Simulation summary

## aqueous HF + H3O⁺ etch step on SiN_x (cage cluster Si4(NH)6, Si-N bond broken at corner Si(OH)-NH, other corners H-passivated), 1 M pre-complexed etchant, +3 explicit H2O, direct reaction, no adduct formed
ωB97M-V/SMD//B3LYP-D4 results
remark: this method missed its lab check; ωB97M-V's Si-N barriers are far below those from measured etch rates
gas-phase ΔEel part of the activation Gibbs energy at 25 °C: 10.5 kJ/mol
continuum solvation correction ΔΔG_solv to the free-energy barrier at 25 °C: -2.4 kJ/mol
ΔZPE‡ at 25 °C: 3.0 kJ/mol
thermal enthalpy part of the Gibbs energy barrier at 25 °C: 0.6 kJ/mol
-TΔS term in the Gibbs free energy barrier at 25 °C: -0.2 kJ/mol